B2GP-PLYP-D3(BJ)//ωB97X-D3(BJ) run on gas-phase ion-pair production with cation rearrangement (e⁻ + Si(CF3)4 → Si(CF3)3⁺ + CF3⁻ + e⁻) (remark: not checked against measurements) finished: thermochemical threshold energy at 0 K = 8.10 eV
ωB97M-V//ωB97X-D3(BJ) run on gaseous Zr(OtBu), name: (tert-butoxo)zirconium finished: Zr 4d share of the extra electron's orbital in the relaxed anion = 96 %, root-mean-square radius of the extra electron's orbital in the relaxed anion = 1.5 Å